Simulation summary

Compound	Case	Functional	Remark	Result
Ru(acac)2 adsorbed on Ru(10-11)	acac: acetylacetonate	rev-vdW-DF2	this method missed its lab check	formation energy (against Ru(s), CH4(g), H2O(g) and H2(g)) 7.71 eV
adsorbed BHOC(CH$_3$)(CHC(CH$_3$)(O)) on Mo(111)	-	optB88-vdW//rev-vdW-DF2	the same calculation in rev-vdW-DF2 missed its lab check	formation energy (against BH3(g), H2O(g), CH4(g) and H2(g)) 0.76 eV